Computed values

Within PET-OMAD-S (machine-learned potential), tetragonal GaMo2Ta (P4/mmm) is found to have a formation energy of -0.07 eV per atom.

Within DFT-r2SCAN, monoclinic Zn2CaSrTe2O10 (C2) is found to have a highest zone-centre vibration of the computed cell of 795.7 cm⁻¹.

Within AM05+SOC, hexagonal CaRbAt3 (P63/mmc) is found to have a volume of 50.3 Å³ per atom.

rhombohedral Zn4HgSeTe4 (R3m) was studied in DFT (LDA), where its formation energy equals -0.38 eV per atom.